tricarbonyl(1,3-cyclohexadiene)ruthenium adsorbed on dried amorphous SiO2, with strained, exposed Si and 1.4 free OH per nm² (undissociated, 0.69 molecules/nm²) was studied in r²SCAN+rVV10 (remark: one small patch, and a learned potential made the glass; the surface is metastable, as it has a lower form), where its minimum H-bond length, surface O-H···O (H···acceptor distance) equals 2.13 Å and its largest change in d(Ru–C) from the free to the adsorbed molecule equals 0.013 Å.